First-principles data

Hf(OEt)4 adsorbed on TiN(111), with a full layer of O in the places of the next N, associative (non-dissociative) adsorption at 0.68 nm⁻² / r²SCAN+rVV10 (remark: an idealized termination; at best metastable, as a reacted form is lower in r2SCAN+rVV10; a bond of the surface opens) / adsorbate charge state from Bader charge analysis (net charge, electron gain negative) 0.25 e / Δφ upon adsorption -1.43 eV
cyclo[CCHCHCHCH] adsorbate on IrSi(011) with Si termination (axes b < a < c) / rev-vdW-DF2 / sum of net atomic Bader charges over the adsorbate -1.05 e / work function change upon adsorption at one adsorbate per 1.57 nm² -0.37 eV / top harmonic vibrational frequency of the adsorbed species 3127 cm^-1
Ir(PF3)2 adsorbed on Ir(111) / rev-vdW-DF2 / sum of net atomic Bader charges over the adsorbate 0.02 e / work function change upon adsorption at one adsorbate per 1.03 nm² -0.02 eV / top harmonic vibrational frequency of the adsorbed species 875 cm^-1
H(ads) on Mo(110) with an existing CN coverage of 4.6 nm⁻², slab cell with a surface area of 1.75 nm² / rev-vdW-DF2 / sum of net atomic Bader charges over the adsorbate -0.40 e / work function shift upon adsorption 0.00 eV / top harmonic vibrational frequency of the adsorbed species 1282 cm^-1